Formula, Symmetry, System, Functional, Remark, Result
o-hafnium dioxide, Pca21, "titanium substituting for hafnium neighboring an oxygen-site vacancy, charge -1, spin 1/2, on the O site with 4 Hf at a mean 2.18 Å, about C1 symmetry, nucleus: Hf with 7 O at 2.03 to 2.25 Å, 3.91 Å from the atom with the most spin", HSE06, the electron may be partly the host's own, site spin magnetisation (Voronoi-cell integration) 0.003 electrons; d-projected spin magnetization within the atom's PAW sphere 0.003 electrons
Se at the Σ9 (114)[1-10] symmetric tilt grain boundary in bcc Mo, -, one solute atom per 0.84 nm², RPBE, only its sign in r2SCAN was checked against measurements, "change in Griffith work of interfacial separation per solute atom (Rice-Wang, negative if embrittling), solute kept at the site where cleavage finds it -2.66 eV"
bare GaN(10-10), -, "intact adsorbed HBr, coverage 1.01 per nm²", r2SCAN on r2SCAN+rVV10 geometries, "at best metastable, as a reacted form is lower", adsorbate-induced vacuum level shift relative to the adsorbate-free surface -0.59 eV
α-Al2O3, R-3c, "Ca on Al's site next to Hf on Al's site, charge +2, spin 1, about C1 symmetry, nucleus: Ca with 6 O at 2.06 to 2.38 Å, part of the defect, 4.13 Å from the atom with the most spin", r2SCAN on HSE06 geometries, -, ⁴³Ca nuclear quadrupole coupling constant 4.43 MHz; site spin magnetisation (Voronoi-cell integration) 0.030 electrons
diffusion of the interstitial N along the Σ11 (113)[1-10] symmetric tilt grain boundary in L12 Al3Sc, -, -, PBEsol, not checked against measurements, "migration energy along [1-10] 1.08 eV; migration energy along [33-2] 1.57 eV; lowest activation energy for migration along the boundary minus that in the bulk -0.02 eV; migration barrier in the easiest direction minus the bulk's, plus the segregation energy -0.58 eV"
"thermally activated (plasma-free) ALD of Mo5Si3 on Mo5Si3(110) with Si termination, half-cycles in the order Mo(CO)6, Si2H6", -, "doses: 10 Pa for 2 s then 100 Pa for 10 s, with 5 s purges", a mean-field microkinetic model on r2SCAN+rVV10//rev-vdW-DF2 (worse than guessing on published processes), "this model missed its lab check; growth from the precursor alone may be false; the model has no sink for the precursor's carbon, so any that stays limits growth; no growth of Mo5Si3, with solid SiC favoured; that may be false, as this functional puts deposition too far uphill", net Mo atom uptake per ALD cycle at 100 °C 0.00 atoms/nm²; net Si atom uptake per ALD cycle at 100 °C 0.00 atoms/nm²; net Mo atom uptake per ALD cycle at 200 °C 0.00 atoms/nm²; net Si atom uptake per ALD cycle at 200 °C 0.00 atoms/nm²; net Mo atom uptake per ALD cycle at 300 °C 0.059 atoms/nm²; net Si atom uptake per ALD cycle at 300 °C 0.12 atoms/nm²
rhenium diffusion along the Σ5 (310)[001] symmetric tilt grain boundary in fcc rhodium, -, -, r2SCAN, this method missed its lab check; not relaxed in its magnetic state, E_segr vs the solute in its ground-state site in bulk Rh (<0 = bound) -0.20 eV
amorphous ternary oxide containing indium and zinc in a mole ratio of 1 to 3, -, "O atom (bonded to 2 In and 2 Zn; 2.60 Å from the defect) at an O vacancy holding one H (charge -1; as H on metal; the missing O was bonded to 2 In and 1 Zn; nearest metals Zn at 1.9 Å, In at 2.1 Å, In at 2.2 Å, Zn at 2.6 Å and Zn at 2.9 Å)", r2SCAN, "not checked against measurements; a learned potential made the glass; it may ionize in a larger cell; metals trap two of the electrons, and in HSE06 such forms are almost never as stable as charge +1; without the cell's charged background, about 0.2 eV higher per unit of positive charge; with the core hole its sign may differ", "initial-state oxygen 1s core-electron binding energy minus its mean value in the film without defects -0.24 eV; O 1s binding energy shift in the initial-state approximation, relative to the same atom without the defect -0.24 eV"